First-principles data

slab model of the orthorhombic Pca21 Hf0.5Zr0.5O2 (101) surface (free-standing, 8 cation layers), polar axis c, Hf and Zr in alternate planes, with 1 × (OH⁻ added on the positive face and H⁺ added on the negative face) per 37 Å² cell by r2SCAN+rVV10 (remark: not checked against measurements) → layer-resolved ECoN, cation layer 7 from the positive (P+) polar surface 6.5, layer-resolved ECoN, cation layer 8 from the positive (P+) polar surface 5.0